Calculated properties

A Co atom (bonded to 4 C, and to 3 Cu of the surface; one of 2 alike) of intact adsorbed dicobalt hexacarbonyl tert-butylacetylene on clean (111) surface of copper (surface coverage 0.67 nm⁻²) was studied in PBEsol ΔSCF on r2SCAN+rVV10 geometries (remark: not checked against measurements; partly dissociated, with a bond stretched by over 18%; less sure for a transition metal in a compound), where its core-level Co 2p3/2 binding-energy shift (relative to Co bonded to 5 C and Co in gaseous CCTBA, after adding the adsorbate-free surface's work function) equals -2.52 eV.